DFT results

formula, space group, system, method, result
Ba7Al(BO3)6, "R-3, #148", "(3-2-12) face, 2 O (out of 3 O) termination above O (out of 3 O) and B", r2SCAN, outer atoms move out from slab middle (O) -0.33 Å
Ca2HfSnN4, P2/m, "(31-1) surface, ending in N (out of Ca2HfSnN4) over Ca2HfSnN3 (out of Ca2HfSnN4) and Ca2HfSnN4", r2SCAN, outer atoms move out from slab middle (N) -0.95 Å
Ca2Pd3Al, R-3m, "(0001) surface, ending in half a plane of Al over Ca", r2SCAN, outer atoms move out from slab middle (Al) -0.29 Å
SrIrGe3, "I4mm, #107", "(100) face, SrIrGe3 termination above SrIrGe3", r2SCAN, outer atoms move out from slab middle (Sr) -0.08 Å; outer atoms move out from slab middle (Ir) -0.18 Å